r2SCAN predicts that Sn<sub>2</sub>In<sub>2</sub>Ag in I4mm (-2.25% biaxial strain in the (001) plane, other dimensions held) has a calculated bandgap of 0.0 eV.
WC gives anatase-type ZrO2 in I41/amd a calculated bandgap of 3.8 eV. Measurements on ZrO2 (phase not stated) find a band gap of 5.8 eV (indirect).
r²SCAN0 gives SnO2 in P3221 a calculated bandgap of 4.4 eV. Experiment gives SnO2 (P42/mnm) a band gap of 3.54 eV.
HSE06@PBE gives Hf<sub>2</sub>SeSCl<sub>4</sub> in P4/mmm a calculated bandgap of 2.0 eV.
r2SCAN predicts that Al<sub>4</sub>PSb<sub>3</sub> in Pmm2 has a calculated bandgap of 0.9 eV.
HSE06 predicts that Sc<sub>3</sub>GaO<sub>6</sub> in R3 (-1% biaxial strain in the (0001) plane) has a calculated bandgap of 6.2 eV.
PBE gives TiO<sub>2</sub> in P4<sub>2</sub>/nmc (on the lattice of HfO2) a calculated bandgap of 1.8 eV. Experiment gives unstrained TiO2 (anatase, I41/amd) a band gap of 3.23 eV.
PBE gives BaHfAsBi in R3m (on the lattice of BaHfSbBi) a calculated bandgap of 0.0 eV.
r2SCAN predicts that Hg<sub>2</sub>SSe in P-4m2 (+1% uniaxial strain along [001]) has a calculated bandgap of 0.0 eV.
PBE predicts that AlInN<sub>2</sub> in P3m1 (+1% biaxial strain in the (0001) plane) has a calculated bandgap of 0.9 eV. Experimentally, Al0.5In0.5N (alloy, wurtzite, P63mc) has an optical gap of 2.56 eV (film, sputtered on sapphire, degenerate n-type 10^20-10^21 cm-3, Burstein-Moss shifted).
PBEsol gives VSrKO<sub>4</sub> in Pnma (+3% biaxial strain in the (100) plane) a calculated bandgap of 3.7 eV.
r²SCAN+rVV10 gives Cd<sub>4</sub>Te<sub>3</sub>S in Cm a calculated bandgap of 0.8 eV.